At the DFT (PBEsol) level, delta′-NbN(10-10) (P6_3/mmc) (5.0-Å-thick slab) shows a density of states within about 0.2 eV of the Fermi energy of 0.610 states/eV per atom. At the DFT-LDA level, the (100) surface of HfTi5N6 (C2/m) (9.0 Å film) shows a density of states within about 0.2 eV of the Fermi energy of 0.352 states/eV per atom. At the DFT-LDA level, BiTaS2Se2 (Cm) shows a density of states within about 0.2 eV of the Fermi energy of 0.273 states/eV per atom. At the DFT (PBE) level, SrZn2Si2 (Imm2) shows a density of states within about 0.2 eV of the Fermi energy of 0.247 states/eV per atom. At the WC level, a (100)-oriented surface of permingeatite (Cu3SbSe4) (5.6-Å-thick slab) shows a density of states within about 0.2 eV of the Fermi energy of 0.485 states/eV per atom. At the SCAN level, Si5C (Imm2) shows a density of states within about 0.2 eV of the Fermi energy of 0.053 states/eV per atom. At the DFT (PBE) level, the (10-10) surface of NbC (P63/mmc) (10.7 Å film) shows a density of states within about 0.2 eV of the Fermi energy of 0.490 states/eV per atom. According to DFT (PBEsol), WMoN2(11-20) (P3m1) (4.4-Å-thick slab) has a density of states within about 0.2 eV of the Fermi energy of 0.480 states/eV per atom. At the DFT (PBE) level, RhPt(11-20) (R-3m) (8.3-Å-thick slab) shows a density of states within about 0.2 eV of the Fermi energy of 1.890 states/eV per atom. At the DFT (PBE) level, the (11-20) surface of ZrTiN2 (R-3m) (7.8 Å film) shows a density of states within about 0.2 eV of the Fermi energy of 0.533 states/eV per atom. At the DFT (r2SCAN) level, YTi2Ga4 (I4/mmm) shows a density of states within about 0.2 eV of the Fermi energy of 0.658 states/eV per atom. According to RPBE, a film, in (10-10) orientation, of BP (approx. thickness 8 Å, Al instead of the outermost B) has a density of states within about 0.2 eV of the Fermi energy of 0.269 states/eV per atom. At the DFT (PBE) level, the (010) surface of VSn2 (Fddd) (7.1 Å film) shows a density of states within about 0.2 eV of the Fermi energy of 0.911 states/eV per atom. At the DFT (PBEsol) level, SnSi(100) (Pmma) (H-capped slab of thickness 8.5 Å) shows a density of states within about 0.2 eV of the Fermi energy of 0.044 states/eV per atom. At the DFT (PBEsol) level, MnP-type NiGe shows a density of states within about 0.2 eV of the Fermi energy of 0.297 states/eV per atom. At the DFT (PBE) level, the (100) surface of FeB-type TiSi (Pnma) (9.8 Å film) shows a density of states within about 0.2 eV of the Fermi energy of 0.580 states/eV per atom.